Compound	Symmetry	Functional	Result
Al2Cu3Y	Cmmm	DFT-r2SCAN	shear modulus 69 GPa; Young's modulus 172 GPa
Mn17O4(AsO6)2(AsO4)4	P-1	r2SCAN+U	largest atomic moment 4.30 μB; magnetisation 0.00 T; lead of parallel spins over the best other order -43 meV per magnetic atom